{"compound": "BaCuAlP2", "space_group": "Cmme", "method": "DFT (r2SCAN)", "effective mass of electrons [m₀]": 0.33}
{"compound": "monoclinic C11H12N6O3", "space_group": "Cc, no. 9", "method": "r2SCAN+rVV10", "effective mass of electrons [m₀]": 7.10}
{"compound": "triclinic Sc2Te2S2O13", "space_group": "P-1, no. 2", "method": "DFT (r2SCAN)", "effective mass of electrons [m₀]": 1.40}
{"compound": "LiBaAlF6", "space_group": "P21/c", "method": "DFT (r2SCAN)", "effective mass of electrons [m₀]": 0.59}
{"compound": "trigonal VSrCsBr6", "space_group": "P312, no. 149", "method": "r2SCAN+U+rVV10", "effective mass of electrons [m₀]": 12.00}
{"compound": "C14H6Br2O2", "space_group": "P-1", "method": "r2SCAN+rVV10", "effective mass of electrons [m₀]": 4.70}
{"compound": "triclinic NpRbI2Br6", "space_group": "P-1, no. 2", "method": "r2SCAN+rVV10", "effective mass of electrons [m₀]": 9.20}
{"compound": "orthorhombic FeNiAg2F7", "space_group": "Imma, no. 74", "method": "r2SCAN+U", "effective mass of electrons [m₀]": 9.60}
{"compound": "trigonal ScMgNaBr6", "space_group": "P-31c, no. 163", "method": "r2SCAN+rVV10", "effective mass of electrons [m₀]": 11.00}
{"compound": "monoclinic Mg2Na3SbO6", "space_group": "C2/m, no. 12", "method": "DFT (r2SCAN)", "effective mass of electrons [m₀]": 0.42}
{"compound": "tetragonal Bi4Rh4Nb3Li", "space_group": "I-42m, no. 121", "method": "DFT (r2SCAN)", "effective mass of electrons [m₀]": 0.52}
{"compound": "tetragonal IrBa2KO4", "space_group": "I4/mmm, no. 139", "method": "DFT (r2SCAN)", "effective mass of electrons [m₀]": 9.40}
{"compound": "HgCoPuO6", "space_group": "P-31c", "method": "r2SCAN+U", "effective mass of electrons [m₀]": 6.00}
{"compound": "monoclinic MoZnSr2O6", "space_group": "C2/m, no. 12", "method": "DFT (r2SCAN)", "effective mass of electrons [m₀]": 2.10}
{"compound": "Cs2SnI4", "space_group": "I4/mmm", "method": "r2SCAN+rVV10", "effective mass of electrons [m₀]": 0.21}
{"compound": "monoclinic TiBiBO5", "space_group": "C2/c, no. 15", "method": "DFT (r2SCAN)", "effective mass of electrons [m₀]": 2.20}
{"compound": "cubic H", "space_group": "Pa-3, no. 205", "method": "r2SCAN+rVV10", "effective mass of electrons [m₀]": 0.80}
{"compound": "trigonal YSmGeBr2", "space_group": "P3m1, no. 156", "method": "r2SCAN+rVV10", "effective mass of electrons [m₀]": 0.31}
{"compound": "C11H11N5O4", "space_group": "P-1", "method": "r2SCAN+rVV10", "effective mass of electrons [m₀]": 10.00}
{"compound": "orthorhombic BeRb2SiSe4", "space_group": "Fddd, no. 70", "method": "r2SCAN+rVV10", "effective mass of electrons [m₀]": 1.10}
{"compound": "monoclinic MnS2", "space_group": "P21/c, no. 14", "method": "DFT (r2SCAN)", "effective mass of electrons [m₀]": 3.40}
{"compound": "monoclinic InBiCa2O6", "space_group": "P21/c, no. 14", "method": "DFT (r2SCAN)", "effective mass of electrons [m₀]": 0.53}
{"compound": "tetragonal IrCs4O4", "space_group": "I4/m, no. 87", "method": "r2SCAN+rVV10", "effective mass of electrons [m₀]": 14.00}
{"compound": "monoclinic C14H20FNOS", "space_group": "P21, no. 4", "method": "r2SCAN+rVV10", "effective mass of electrons [m₀]": 5.80}